Simulation summary

With r²SCAN, we obtain for Mg4GaGe3 (magnesium gallium germanide) in Pmm2, orthorhombic a nearest neighbours (Ga–Ge) of 2.54 Å, a nearest neighbours (Ge–Ge) of 2.58 Å, a nearest neighbours (Mg–Ga) of 2.71 Å and a nearest neighbours (Mg–Ge) of 2.71 Å.
With r2SCAN+rVV10, we obtain for Pr3Au3Bi4 intermetallic in I-43d, cubic a volume of 27.0 Å³/atom.